With LAK on r2SCAN geometries, we obtain for the metal atom (of those within 4 Å) whose 1s level changes most at interstitial H (charge +1) in amorphous In-Ga-Zn-O (In:Ga:Zn = 5:1:6) (remark: such values missed their lab check; a learned potential made the glass; some sites include a lasting rearrangement of the glass) a size of the quadrupole coupling C_Q of ⁶⁷Zn (mean over 8 sites where that is Zn) of 22.5 MHz, a size of the quadrupole coupling C_Q of ⁶⁷Zn (lowest of 8 sites where that is Zn) of 13.5 MHz, a size of the quadrupole coupling C_Q of ⁶⁷Zn (highest of 8 sites where that is Zn) of 31.7 MHz and a scatter (1σ) of the size of the quadrupole coupling C_Q of ⁶⁷Zn (over 8 sites where that is Zn) of 6.5 MHz.

Calculations on the nearest metal to an H on metal at an O vacancy holding two H (charge +2) in amorphous In-Ga-Zn-O (In:Ga:Zn = 1:1:2) with r2SCAN (remark: such values missed their lab check; a learned potential made the glass; some sites include a lasting rearrangement of the glass) yield a size of the quadrupole coupling C_Q of ⁶⁷Zn (mean over 4 sites where that is Zn) of 27.5 MHz, a size of the quadrupole coupling C_Q of ⁶⁷Zn (lowest of 4 sites where that is Zn) of 19.5 MHz, a size of the quadrupole coupling C_Q of ⁶⁷Zn (highest of 4 sites where that is Zn) of 38.2 MHz and a scatter (1σ) of the size of the quadrupole coupling C_Q of ⁶⁷Zn (over 4 sites where that is Zn) of 7.9 MHz.

Calculations on the nearest metal to an H on metal at an O vacancy holding one H (charge -1; with two electrons trapped on metals) in amorphous In-Ga-Zn-O (In:Ga:Zn = 3:1:1) with r2SCAN (remark: such values missed their lab check; a learned potential made the glass; most sites may ionize in a larger cell; most sites are probably less stable than at charge +1) yield a size of the quadrupole coupling C_Q of ⁶⁷Zn (mean over 5 sites where that is Zn) of 19.2 MHz, a size of the quadrupole coupling C_Q of ⁶⁷Zn (lowest of 5 sites where that is Zn) of 15.6 MHz, a size of the quadrupole coupling C_Q of ⁶⁷Zn (highest of 5 sites where that is Zn) of 24.2 MHz and a scatter (1σ) of the size of the quadrupole coupling C_Q of ⁶⁷Zn (over 5 sites where that is Zn) of 3.3 MHz.

Calculations on a metal with a share of the trapped electrons at an O vacancy holding one H (charge -1; with two electrons trapped on metals) in amorphous Ga-Zn-O with Ga:Zn = 1:2 with HSE06 on r2SCAN geometries (remark: such values missed their lab check; a learned potential made the glass; some sites may ionize in a larger cell; some sites include a lasting rearrangement of the glass; most sites are probably less stable than at charge +1) yield a size of the quadrupole coupling C_Q of ⁶⁷Zn (mean over 6 sites where that is Zn) of 24.2 MHz, a size of the quadrupole coupling C_Q of ⁶⁷Zn (lowest of 6 sites where that is Zn) of 14.0 MHz, a size of the quadrupole coupling C_Q of ⁶⁷Zn (highest of 6 sites where that is Zn) of 44.8 MHz and a scatter (1σ) of the size of the quadrupole coupling C_Q of ⁶⁷Zn (over 6 sites where that is Zn) of 10.9 MHz.

Calculations on a metal with a share of the trapped electrons at an O vacancy holding one H (charge -1; with two electrons trapped on metals) in low-density a-InGaZnO4 model with ρ = 4.75 g·cm⁻³ with HSE06 on r2SCAN geometries (remark: such values missed their lab check; a learned potential made the glass; some sites may ionize in a larger cell; most sites are probably less stable than at charge +1) yield a size of the quadrupole coupling C_Q of ⁶⁷Zn (mean over 4 sites where that is Zn) of 27.9 MHz, a size of the quadrupole coupling C_Q of ⁶⁷Zn (lowest of 4 sites where that is Zn) of 12.1 MHz, a size of the quadrupole coupling C_Q of ⁶⁷Zn (highest of 4 sites where that is Zn) of 49.5 MHz and a scatter (1σ) of the size of the quadrupole coupling C_Q of ⁶⁷Zn (over 4 sites where that is Zn) of 17.9 MHz.

With LAK on r2SCAN geometries, we obtain for the metal atom (of those within 4 Å) whose 1s level changes most at an O vacancy (charge +2) in amorphous In-Ga-Zn-O (In:Ga:Zn = 5:1:3) (remark: such values missed their lab check; a learned potential made the glass; most sites include a lasting rearrangement of the glass) a size of the quadrupole coupling C_Q of ⁶⁷Zn (mean over 6 sites where that is Zn) of 46.2 MHz, a size of the quadrupole coupling C_Q of ⁶⁷Zn (lowest of 6 sites where that is Zn) of 18.7 MHz, a size of the quadrupole coupling C_Q of ⁶⁷Zn (highest of 6 sites where that is Zn) of 57.2 MHz and a scatter (1σ) of the size of the quadrupole coupling C_Q of ⁶⁷Zn (over 6 sites where that is Zn) of 14.1 MHz.

Calculations on the nearest metal to an H on metal at interstitial H (charge -1) in amorphous In-Ga-Zn-O (In:Ga:Zn = 2:1:1) with LAK on r2SCAN geometries (remark: such values missed their lab check; a learned potential made the glass; some sites include a lasting rearrangement of the glass; most sites probably have a lower form) yield a size of the quadrupole coupling C_Q of ⁶⁷Zn (mean over 10 sites where that is Zn) of 20.1 MHz, a size of the quadrupole coupling C_Q of ⁶⁷Zn (lowest of 10 sites where that is Zn) of 9.1 MHz, a size of the quadrupole coupling C_Q of ⁶⁷Zn (highest of 10 sites where that is Zn) of 31.5 MHz, a scatter (1σ) of the size of the quadrupole coupling C_Q of ⁶⁷Zn (over 10 sites where that is Zn) of 7.8 MHz, a size of the quadrupole coupling C_Q of ⁷¹Ga (mean over 7 sites where that is Ga) of 16.2 MHz and a size of the quadrupole coupling C_Q of ⁷¹Ga (lowest of 7 sites where that is Ga) of 2.8 MHz.

Calculations on the nearest metal to an H on metal at interstitial H (charge -1) in amorphous In-Ga-Zn oxide (In:Ga:Zn = 2:1:3) with r2SCAN (remark: such values missed their lab check; a learned potential made the glass; some sites aren't minima in HSE06; most sites probably have a lower form) yield a size of the quadrupole coupling C_Q of ⁶⁷Zn (mean over 4 sites where that is Zn) of 24.7 MHz, a size of the quadrupole coupling C_Q of ⁶⁷Zn (lowest of 4 sites where that is Zn) of 16.0 MHz, a size of the quadrupole coupling C_Q of ⁶⁷Zn (highest of 4 sites where that is Zn) of 37.9 MHz and a scatter (1σ) of the size of the quadrupole coupling C_Q of ⁶⁷Zn (over 4 sites where that is Zn) of 9.6 MHz.

With HSE06 on r2SCAN geometries, we obtain for a metal with a share of the trapped electrons at an O vacancy (charge 0) in amorphous In-Ga-Zn oxide (In:Ga:Zn = 1:1:4) (remark: such values missed their lab check; a learned potential made the glass) a size of the quadrupole coupling C_Q of ⁶⁷Zn (mean over 13 sites where that is Zn) of 22.4 MHz, a size of the quadrupole coupling C_Q of ⁶⁷Zn (lowest of 13 sites where that is Zn) of 5.3 MHz, a size of the quadrupole coupling C_Q of ⁶⁷Zn (highest of 13 sites where that is Zn) of 40.2 MHz and a scatter (1σ) of the size of the quadrupole coupling C_Q of ⁶⁷Zn (over 13 sites where that is Zn) of 10.9 MHz.

Calculations on the nearest metal to an H on metal at an O vacancy holding one H (charge +1) in amorphous In-Ga-Zn-O (In:Ga:Zn = 3:1:2) with HSE06 on r2SCAN geometries (remark: such values missed their lab check; a learned potential made the glass; some sites include a lasting rearrangement of the glass) yield a size of the quadrupole coupling C_Q of ⁶⁷Zn (mean over 8 sites where that is Zn) of 18.2 MHz, a size of the quadrupole coupling C_Q of ⁶⁷Zn (lowest of 8 sites where that is Zn) of 7.4 MHz, a size of the quadrupole coupling C_Q of ⁶⁷Zn (highest of 8 sites where that is Zn) of 35.0 MHz and a scatter (1σ) of the size of the quadrupole coupling C_Q of ⁶⁷Zn (over 8 sites where that is Zn) of 8.2 MHz.

Calculations on the metal atom (of those within 4 Å) whose 1s level changes most at an O vacancy (charge +2) in amorphous In-Zn-O with In:Zn = 1:1 with HSE06 on r2SCAN geometries (remark: such values missed their lab check; a learned potential made the glass; some sites include a lasting rearrangement of the glass) yield a size of the quadrupole coupling C_Q of ⁶⁷Zn (mean over 9 sites where that is Zn) of 37.1 MHz, a size of the quadrupole coupling C_Q of ⁶⁷Zn (lowest of 9 sites where that is Zn) of 10.5 MHz, a size of the quadrupole coupling C_Q of ⁶⁷Zn (highest of 9 sites where that is Zn) of 56.1 MHz, a scatter (1σ) of the size of the quadrupole coupling C_Q of ⁶⁷Zn (over 9 sites where that is Zn) of 17.7 MHz, a size of the quadrupole coupling C_Q of ⁶⁷Zn (mean over the 3 sites where it's bonded to 3 O) of 54.7 MHz and a size of the quadrupole coupling C_Q of ⁶⁷Zn (mean over the 6 sites where it's bonded to 4 O) of 28.3 MHz.

With LAK on r2SCAN geometries, we obtain for the nearest metal to an H on metal at an O vacancy holding one H (charge +1) in amorphous Ga-Zn-O with Ga:Zn = 1:5 (remark: such values missed their lab check; a learned potential made the glass; some sites include a lasting rearrangement of the glass) a size of the quadrupole coupling C_Q of ⁶⁷Zn (mean over 4 sites where that is Zn) of 15.0 MHz, a size of the quadrupole coupling C_Q of ⁶⁷Zn (lowest of 4 sites where that is Zn) of 11.2 MHz, a size of the quadrupole coupling C_Q of ⁶⁷Zn (highest of 4 sites where that is Zn) of 17.4 MHz and a scatter (1σ) of the size of the quadrupole coupling C_Q of ⁶⁷Zn (over 4 sites where that is Zn) of 2.7 MHz.